DFT results

r²SCAN+rVV10 predicts that the reaction [C2HN3]H* + RuO4 → [C2HN3]ORuO2(OH)* at a full inhibitor layer of 1,2,4-triazole (bound by triazole + NH2* → C2H2N3* + NH3; 3.4 per nm²) on amorphous Si3N4 with 4.3 NH2 and 4.3 NH per nm² (1.16 nm² cell) (remark: not checked against measurements; its edge-sharing tetrahedra may be unusually reactive; one patch of a glass that a learned potential made; the slab has a lower form) has an apparent barrier (transition state vs. separated reactants) of 0.62 eV, an E_TS − E_IS, with the adsorbed state as initial state (IS) of 1.30 eV and a ΔE_rxn (separated reactants → adsorbed products) of -1.64 eV.
optB88-vdW//r²SCAN+rVV10 predicts that the reaction O-[C3H9Si]* + MoCp2H2 → O-MoH(C5H5)2* + [C3H9Si]H (MoCp2H2 = bis(cyclopentadienyl)dihydridomolybdenum) at a full inhibitor layer of (dimethylamino)trimethylsilane (bound by SiMe3(NMe2) + H* → SiC3H9* + C2H7N; 2.8 per nm²), less one molecule per cell, on amorphous SiO2 with 4.1 OH per nm² (1.45 nm² cell) (remark: not checked against measurements; from a constrained structure, not a true saddle; one patch of a glass that a learned potential made; the slab has a lower form) has an apparent barrier (transition state vs. separated reactants) of 2.26 eV and an E_TS − E_IS, with the adsorbed state as initial state (IS) of 3.19 eV.
rev-vdW-DF2//r²SCAN+rVV10 predicts that the reaction CoCp(CO)2 → C7H4CoO2* + H* (by C-H scission; CoCp(CO)2 = dicarbonyl(cyclopentadienyl)cobalt) at a full inhibitor layer of butanethiol (bound by BuSH → C4H9S* + ½ H2; 5.7 per nm²), less one molecule per cell, on bare Ru(0001) (1.57 nm² cell) (remark: not checked against measurements) has an apparent barrier (transition state vs. separated reactants) of 0.39 eV, an E_TS − E_IS, with the adsorbed state as initial state (IS) of 0.81 eV, a change in transition-state energy on inhibition, inhibited minus uninhibited, most favourable site on each surface of 3.11 eV and a ΔE_rxn (separated reactants → adsorbed products) of -0.05 eV.
HSE06-D3(BJ)//r²SCAN+rVV10 gives the reaction O-H* + hexyne → O-(hexyne·H)* (hexyne = 3-hexyne) on amorphous Al2O3 with 7.2 OH/nm² (1.11 nm² surface unit cell) (remark: r2SCAN+rVV10 missed its lab check on barriers; a lower path may exist; one patch of a glass that a learned potential made; the slab has a lower form) an apparent barrier (transition state vs. separated reactants) of 1.06 eV.